| compound | symmetry | case | method | remark | result |
|---|---|---|---|---|---|
| wurtzite AlN | P6$_{3}$mc, hexagonal | hafnium-on-aluminum substitution complexed with a nitrogen vacancy, charge -1, spin 1/2, about C1 symmetry, nucleus: Hf with 4 N at 2.09 to 2.93 Å, part of the defect and with the most spin | PBEsol on HSE06 geometries | hardly checked against measurements for such a metal; the orbital term is left out, and may be large; the isotropic part lacks core polarization | A$_{iso}$(¹⁷⁷Hf) 27.2 MHz; ¹⁷⁷Hf anisotropic hyperfine parameter b (A∥ = a + 2b) 28.1 MHz |
| the aqueous cleavage of the Si-O bond of Si(OH)2F-OSiH3 (a cluster model of SiO2) by H3PO4 | - | 4 further explicit waters, etchant at 1 mol/L, associative path | LC-ωPBE-D3(BJ)/SMD//B3LYP-D4 | this method missed its lab check | free energy of the pre-reaction complex with respect to the isolated reactants at 25 °C 15.1 kJ/mol; Gibbs energy of activation Δ‡G for TS1 measured from the isolated reactants (formation of the Si-O bond, 25 °C) 35.2 kJ/mol; Gibbs energy of the addition intermediate at 25 °C measured from the isolated reactants 19.5 kJ/mol; relative Gibbs energy of TS2 (Si-O cleavage and H transfer, 25 °C, separated reactants = 0) 61.5 kJ/mol; Gibbs free energy of the product complex relative to the separated reactants at 25 °C 34.8 kJ/mol |
| the reaction CH2NC* → CH2* + CN* on Al/Cu-terminated η2-CuAl(001) (axes b < c < a) | - | - | optB88-vdW//rev-vdW-DF2 | the same calculation in rev-vdW-DF2 missed its lab check | energy barrier for the surface reaction from the adsorbed initial state 1.08 eV |
| luzonite Ga$_{3}$AlAs$_{4}$ | - | calcium-on-aluminum substitution, alloy with ordered site occupancies | r²SCAN with HSE06 band edges | a further charge may be stable; this method missed its lab check | q$_{max}$ (stable charge states) 0.00 e; lowest stable net charge -1 e |
| amorphous In-Ga oxide (In:Ga = 1:1) | - | O atom (bonded to 2 In and 1 Ga; 2.84 Å from the defect) at interstitial H (charge -1; as H on metal; nearest metals In at 1.7 Å, Ga at 2.7 Å, In at 2.8 Å, Ga at 2.8 Å and Ga at 3.4 Å) | HSE06 on r²SCAN geometries | such values missed their lab check; a learned potential made the glass; usually not the lowest form at this charge | C_Q(¹⁷O) 6.26 MHz |
| amorphous In$_{2}$O$_{3}$ | - | In atom (neighbours O at 2.04, 2.09, 2.12 and 2.12 Å; nearest metal In at 3.10 Å; 3.42 Å from the defect) at interstitial H (charge +1; as a hydroxyl; nearest metals In at 2.6 Å, In at 2.6 Å, In at 2.6 Å, In at 2.7 Å and In at 2.8 Å) | r²SCAN ΔSCF | not checked against measurements; a learned potential made the glass; without the cell's charged background, about 0.2 eV higher per unit of positive charge | indium 3d core-level binding energy minus its mean value in the film without defects 0.41 eV |
| In-Zn-O in the amorphous phase (In:Zn at. ratio 1:3) | - | O atom (bonded to 1 In and 3 Zn; 3.80 Å from the defect) at an O vacancy (charge 0; the missing O was bonded to 2 In and 1 Zn; nearest metals Zn at 1.2 Å, In at 1.9 Å, In at 2.1 Å, Zn at 3.2 Å and Zn at 3.4 Å) | LAK on r²SCAN geometries | such values missed their lab check; a learned potential made the glass; the sign means little, as η is near 1 | C_Q(¹⁷O) -1.39 MHz |
| hydrogen-terminated silicon (110) with one Si-H bond per top-layer atom | - | etch step Br2(g) → Br (on a further Si) + Br (on the site's own Si), with the surface's Si-Si parted, and Si-H formed (the first reaction of Br2 near the Si-H end group's bond of (*Si)(*SiH)2SiH), simulation cell of 1.25 nm² | rev-vdW-DF2//r²SCAN+rVV10 | not checked against measurements | pre-reaction adsorption energy (negative = favorable) -0.33 eV; reaction energy ΔE$_{r}$ (product relative to isolated reactants) -0.57 eV |
| a Se vacancy near the interface of amorphous Al2O3 on monolayer WSe2 | - | 1.5 Å into the monolayer WSe2 from interface 2, at a site bonded to 3 W | HSE06+D3(BJ) | one site in one model; this method missed its lab check | thermodynamic charge transition level ε(0/-1) relative to the valence band maximum of monolayer WSe$_{2}$ 1.19 eV; E$_{CBM}$(monolayer WSe$_{2}$) − ε(0/-1) 0.56 eV; ε(0/-1) − E$_{VBM}$, a-Al$_{2}$O$_{3}$ 3.38 eV; (0/-1) charge transition level below the CBM of amorphous Al$_{2}$O$_{3}$ 2.06 eV |
| amorphous Ga$_{2}$O$_{3}$ | - | Ga atom (with a share of the trapped electrons; neighbours O at 1.92, 2.01, 2.01 and 2.11 Å; nearest metal Ga at 2.46 Å; 3.34 Å from the defect) at interstitial H (charge -1; as a hydroxyl; nearest metals Ga at 2.5 Å, Ga at 2.6 Å, Ga at 3.1 Å, Ga at 3.1 Å and Ga at 3.2 Å) | HSE06 on r²SCAN geometries | such values missed their lab check; a learned potential made the glass; metals trap two of the electrons; includes a lasting rearrangement of the glass | quadrupole interaction constant C_Q of the ⁷¹Ga nucleus -15.1 MHz; quadrupolar asymmetry parameter η$_{Q}$ 0.63 |
| HfO2 | Pca21 | La on Hf's site next to Y on Hf's site, charge -1, spin 1/2, about C1 symmetry, nucleus: Hf with 7 O at 2.04 to 2.23 Å, 3.02 Å from the atom with the most spin | r²SCAN on HSE06 geometries | this charge is never the stable one; the electron may be partly the host's own; the isotropic part lacks core polarization | A$_{iso}$(¹⁷⁷Hf) -6.59 MHz; ¹⁷⁷Hf anisotropic hyperfine parameter b (A∥ = a + 2b) -0.29 MHz |
| zinc-blende SiGe | - | boron-on-germanium substitution complexed with a phosphorus-on-germanium substitution, an ordered alloy, charge 0, Cs symmetry, local vibrational mode: the 5th highest of 10 | r²SCAN | - | harmonic frequency 421 cm⁻¹ |
| [ScBr(H$_{2}$O)$_{5}$]2+ in water | - | geometry: octahedral, multiplicity: 1 | ωB97M-V/SMD//B3LYP-D4 with 12 explicit outer waters | a species may have a lower form | total IAO charge of the explicit outer hydration shell 0.85 e |
| cubic Y$_{2}$O$_{3}$ | Ia-3, cubic | germanium-on-yttrium substitution complexed with a zirconium-on-yttrium substitution, charge -2, on the Y site with 6 O at 2.25 to 2.33 Å and the Y site with 6 O at 2.28 Å, atom: Ge with 2 O at 1.99 to 2.04 Å, part of the defect | r²SCAN ΔSCF | such values missed their lab check | ΔE$_{B}$(Ge 2p) relative to Ge_Y (q = +1) -3.92 eV; initial-state contribution to the Ge 2p core-level shift relative to substitutional Ge on the Y site in charge state +1 -3.20 eV; final-state screening term in ΔE$_{B}$(Ge 2p) relative to Ge_Y(q = +1) -0.72 eV |
| clean cobalt (0001) surface | - | ordered monolayer of the alcohol C12H26O (R-OH → RO* + ½ H2, R = dodecyl) | BEEF-vdW on rev-vdW-DF2 geometries | this kind of calculation missed its lab check | grafting density giving the lowest per-molecule energy (of 3.81, 4.76 and 5.44) 3.81 molecules/nm² |
| TS of the ligand exchange SiBr$_{4}$(g) + SiH$_{2}$Cl$_{2}$(g) → SiHBr$_{3}$(g) + SiHBrCl$_{2}$(g) | - | S = 0 pathway | ωB97X-D3(BJ) | - | breaking silicon–bromine bond distance 2.32 Å; Si–Br Mayer BO (bond being broken) 0.86; breaking silicon–hydrogen bond distance 1.61 Å; Si–H Mayer BO (bond being broken) 0.50; d(Si–H) of the forming bond 1.69 Å; Si–H Mayer bond order (forming bond) 0.42 |